Computed values

Task: estimate the DFT-r2SCAN result for Ar at an interstitial site (Ar(i)) in orthorhombic ZnMgO2 (space group Pmc21) (ordered alloy) (remark: the guest may have taken a host atom's site).
Answer: distance from the Ar atom to its nearest neighbour, Mg (charge +2) 2.58 Å